DFT results

Cs3Sc2Br9 (P6_3/mmc) was studied in r2SCAN+rVV10, where its E_ST(h⁺) equals 0.60 eV and its hole polaron level depth (ε_pol − E_VBM) equals 2.00 eV.